We ran r2SCAN on an O atom (bonded to 3 Ga; 3.86 Å from the defect) at an O vacancy holding one H (charge +1; as H on metal; the missing O was bonded to 3 Ga; nearest metals Ga at 2.0 Å, Ga at 2.1 Å, Ga at 2.2 Å, In at 3.5 Å and In at 3.7 Å) in a-InGaO (In:Ga = 1:5) (remark: not checked against measurements; a learned potential made the glass; without the cell's charged background, about 0.2 eV higher per unit of positive charge; with the core hole its sign may differ) and found that its initial-state O 1s core-level binding energy shift relative to the O average in the defect-free film is 0.81 eV and its initial-state O 1s core-level binding energy shift relative to the same atom in the defect-free structure is 0.04 eV.
When an O atom (bonded to 2 In and 2 Zn; 3.29 Å from the defect) at an O vacancy holding one H (charge +1; as H on metal; the missing O was bonded to 2 In and 2 Zn; nearest metals Zn at 1.8 Å, In at 2.0 Å, In at 2.5 Å, Zn at 2.7 Å and In at 3.5 Å) in amorphous In-Ga-Zn oxide (In:Ga:Zn = 2:1:3) is calculated with r2SCAN (remark: not checked against measurements; a learned potential made the glass; without the cell's charged background, about 0.2 eV higher per unit of positive charge; with the core hole its sign may differ), the initial-state O 1s core-level binding energy shift relative to the O average in the defect-free film is 0.15 eV and the initial-state O 1s core-level binding energy shift relative to the same atom in the defect-free structure is 0.15 eV.
We ran r2SCAN on an O atom (bonded to 3 In and 1 Zn; 3.34 Å from the defect) at interstitial H (charge +1; as a hydroxyl; nearest metals Zn at 2.5 Å, In at 2.5 Å, Ga at 2.7 Å, In at 2.7 Å and In at 2.9 Å) in amorphous In-Ga-Zn oxide (In:Ga:Zn = 2:1:1) (remark: not checked against measurements; a learned potential made the glass; includes a lasting rearrangement of the glass; without the cell's charged background, about 0.2 eV higher per unit of positive charge; with the core hole its sign may differ) and found that its initial-state O 1s core-level binding energy shift relative to the O average in the defect-free film is -0.46 eV and its initial-state O 1s core-level binding energy shift relative to the same atom in the defect-free structure is 0.15 eV.
We ran r2SCAN on an O atom (bonded to 2 In and 2 Ga; 3.35 Å from the defect) at an O vacancy (charge +2; the missing O was bonded to 2 In and 1 Ga; nearest metals Ga at 2.6 Å, In at 2.6 Å, In at 2.8 Å, In at 3.2 Å and In at 3.4 Å) in amorphous In-Ga oxide (In:Ga = 2:1) (remark: not checked against measurements; a learned potential made the glass; includes a lasting rearrangement of the glass; without the cell's charged background, about 0.2 eV higher per unit of positive charge; with the core hole its sign may differ) and found that its initial-state O 1s core-level binding energy shift relative to the O average in the defect-free film is 0.82 eV and its initial-state O 1s core-level binding energy shift relative to the same atom in the defect-free structure is 0.36 eV.
We ran r2SCAN on an O atom (bonded to 4 Zn; 3.58 Å from the defect) at an O vacancy (charge +2; the missing O was bonded to 1 In and 2 Zn; nearest metals Zn at 1.9 Å, Zn at 2.2 Å, Zn at 2.6 Å, In at 3.0 Å and In at 3.4 Å) in amorphous mixed oxide of indium, gallium and zinc in the atomic proportions 1:1:4 (remark: not checked against measurements; a learned potential made the glass; without the cell's charged background, about 0.2 eV higher per unit of positive charge; with the core hole its sign may differ) and found that its initial-state O 1s core-level binding energy shift relative to the O average in the defect-free film is 0.79 eV and its initial-state O 1s core-level binding energy shift relative to the same atom in the defect-free structure is 0.15 eV.
We ran r2SCAN on an O atom (bonded to 1 In, 2 Ga and 1 Zn; 3.07 Å from the defect) at interstitial H (charge +1; as a hydroxyl; nearest metals Ga at 2.4 Å, Ga at 2.4 Å, Zn at 2.6 Å, Zn at 2.7 Å and In at 2.8 Å) in amorphous mixed oxide of indium, gallium and zinc in the atomic proportions 1:2:1 (remark: not checked against measurements; a learned potential made the glass; without the cell's charged background, about 0.2 eV higher per unit of positive charge; with the core hole its sign may differ) and found that its initial-state O 1s core-level binding energy shift relative to the O average in the defect-free film is 0.34 eV and its initial-state O 1s core-level binding energy shift relative to the same atom in the defect-free structure is 0.12 eV.
When an O atom (bonded to 1 In and 2 Ga; 2.56 Å from the defect) at an O vacancy holding one H (charge -1; as H on metal; the missing O was bonded to 1 In, 1 Ga and 1 Zn; nearest metals Ga at 1.7 Å, Zn at 1.7 Å, In at 2.4 Å, Ga at 2.6 Å and In at 2.9 Å) in glassy InGaZnO4 is calculated with r2SCAN (remark: not checked against measurements; a learned potential made the glass; it may ionize in a larger cell; metals trap two of the electrons, and in HSE06 such forms are almost never as stable as charge +1; without the cell's charged background, about 0.2 eV higher per unit of positive charge; with the core hole its sign may differ), the initial-state O 1s core-level binding energy shift relative to the O average in the defect-free film is -0.37 eV and the initial-state O 1s core-level binding energy shift relative to the same atom in the defect-free structure is -0.17 eV.
We ran r2SCAN on an O atom (bonded to 1 Ga and 3 Zn; 2.83 Å from the defect) at an O vacancy holding one H (charge -1; as H on metal; the missing O was bonded to 1 Ga and 2 Zn; nearest metals Zn at 1.4 Å, Ga at 1.6 Å, Zn at 2.3 Å, Zn at 3.2 Å and Zn at 3.3 Å) in a-GaZnO (Ga:Zn = 1:2) (remark: not checked against measurements; a learned potential made the glass; metals trap two of the electrons, and in HSE06 such forms are almost never as stable as charge +1; without the cell's charged background, about 0.2 eV higher per unit of positive charge; with the core hole its sign may differ) and found that its initial-state O 1s core-level binding energy shift relative to the O average in the defect-free film is -0.14 eV and its initial-state O 1s core-level binding energy shift relative to the same atom in the defect-free structure is -0.14 eV.
When an O atom (bonded to 2 In and 3 Zn; 2.96 Å from the defect) at an O vacancy (charge 0; the missing O was bonded to 4 Zn; nearest metals Zn at 1.7 Å, Zn at 1.7 Å, Zn at 1.8 Å, Zn at 2.4 Å and Zn at 3.2 Å) in amorphous In-Zn oxide (In:Zn = 1:5) is calculated with r2SCAN (remark: not checked against measurements; a learned potential made the glass; with the core hole its sign may differ), the initial-state O 1s core-level binding energy shift relative to the O average in the defect-free film is -0.06 eV and the initial-state O 1s core-level binding energy shift relative to the same atom in the defect-free structure is -0.10 eV.
When an O atom (bonded to 3 Ga; 3.43 Å from the defect) at an O vacancy (charge 0; the missing O was bonded to 1 In and 2 Ga; nearest metals Ga at 1.5 Å, In at 1.9 Å, Ga at 2.4 Å, In at 3.2 Å and Ga at 3.6 Å) in a-InGaO (In:Ga = 1:2) is calculated with r2SCAN (remark: not checked against measurements; a learned potential made the glass; with the core hole its sign may differ), the initial-state O 1s core-level binding energy shift relative to the O average in the defect-free film is 0.54 eV and the initial-state O 1s core-level binding energy shift relative to the same atom in the defect-free structure is -0.01 eV.
When an O atom (bonded to 3 In and 1 Zn; 2.93 Å from the defect) at an O vacancy (charge 0; the missing O was bonded to 4 In; nearest metals In at 1.9 Å, In at 1.9 Å, In at 2.3 Å, In at 2.4 Å and In at 3.8 Å) in amorphous In-Zn oxide (In:Zn = 5:1) is calculated with r2SCAN (remark: not checked against measurements; a learned potential made the glass; it may ionize in a larger cell; with the core hole its sign may differ), the initial-state O 1s core-level binding energy shift relative to the O average in the defect-free film is 0.27 eV and the initial-state O 1s core-level binding energy shift relative to the same atom in the defect-free structure is 0.01 eV.
We ran r2SCAN on an O atom (neighbours Ga at 1.86 Å (which has 4 O), Ga at 1.94 Å (5 O), Zn at 2.05 Å (4 O), Zn at 2.17 Å (4 O); 2.48 Å from the defect) at an O vacancy holding one H (charge -1; as H on metal; the missing O was bonded to 3 Ga and 1 Zn; nearest metals Ga at 1.5 Å, Ga at 1.8 Å, Zn at 2.2 Å, Ga at 2.4 Å and Zn at 3.4 Å) in amorphous In-Ga-Zn oxide (In:Ga:Zn = 1:4:1) (remark: not checked against measurements; a learned potential made the glass; it may ionize in a larger cell; metals trap two of the electrons, and in HSE06 such forms are almost never as stable as charge +1; without the cell's charged background, about 0.2 eV higher per unit of positive charge; with the core hole its sign may differ) and found that its initial-state O 1s core-level binding energy shift relative to the O average in the defect-free film is -0.07 eV and its initial-state O 1s core-level binding energy shift relative to the same atom in the defect-free structure is -0.60 eV.
When an O atom (bonded to 1 Ga and 2 Zn; 3.15 Å from the defect) at interstitial H (charge -1; as H on metal; nearest metals Zn at 1.6 Å, Ga at 1.9 Å, Ga at 2.9 Å, Ga at 2.9 Å and Ga at 3.0 Å) in a-GaZnO (Ga:Zn = 2:1) is calculated with r2SCAN (remark: not checked against measurements; a learned potential made the glass; usually not the lowest form at this charge; without the cell's charged background, about 0.2 eV higher per unit of positive charge; with the core hole its sign may differ), the initial-state O 1s core-level binding energy shift relative to the O average in the defect-free film is -0.91 eV and the initial-state O 1s core-level binding energy shift relative to the same atom in the defect-free structure is -0.20 eV.
When an O atom (bonded to 1 Ga and 2 Zn; 1.80 Å from the defect) at interstitial H (charge -1; as a hydroxyl; nearest metals Zn at 2.5 Å, Zn at 2.6 Å, Ga at 2.7 Å, In at 2.9 Å and Zn at 3.0 Å) in amorphous In-Ga-Zn oxide (In:Ga:Zn = 1:1:2) is calculated with r2SCAN (remark: not checked against measurements; a learned potential made the glass; metals trap two of the electrons, and in HSE06 such forms are almost never as stable as charge +1; includes a lasting rearrangement of the glass; without the cell's charged background, about 0.2 eV higher per unit of positive charge; with the core hole its sign may differ), the initial-state O 1s core-level binding energy shift relative to the O average in the defect-free film is 0.12 eV and the initial-state O 1s core-level binding energy shift relative to the same atom in the defect-free structure is 0.39 eV.
When an O atom (bonded to 1 In and 2 Zn; 3.88 Å from the defect) at interstitial H (charge -1; as a hydroxyl; nearest metals Zn at 2.6 Å, Zn at 2.6 Å, In at 2.6 Å, In at 2.6 Å and Ga at 2.7 Å) in amorphous In-Ga-Zn oxide (In:Ga:Zn = 5:1:3) is calculated with r2SCAN (remark: not checked against measurements; a learned potential made the glass; metals trap two of the electrons, and in HSE06 such forms are almost never as stable as charge +1; includes a lasting rearrangement of the glass; without the cell's charged background, about 0.2 eV higher per unit of positive charge; with the core hole its sign may differ), the initial-state O 1s core-level binding energy shift relative to the O average in the defect-free film is -0.27 eV and the initial-state O 1s core-level binding energy shift relative to the same atom in the defect-free structure is -0.03 eV.
When an O atom (bonded to 1 In, 2 Ga and 1 Zn; 2.68 Å from the defect) at an O vacancy holding two H (charge 0; as two H on metals; the missing O was bonded to 1 In and 2 Ga; nearest metals In at 1.9 Å, Ga at 2.0 Å, Ga at 2.5 Å, Ga at 3.2 Å and Ga at 3.6 Å) in amorphous mixed oxide of indium, gallium and zinc in the atomic proportions 2:3:1 is calculated with r2SCAN (remark: not checked against measurements; a learned potential made the glass; includes a lasting rearrangement of the glass; with the core hole its sign may differ), the initial-state O 1s core-level binding energy shift relative to the O average in the defect-free film is 0.66 eV and the initial-state O 1s core-level binding energy shift relative to the same atom in the defect-free structure is 0.17 eV.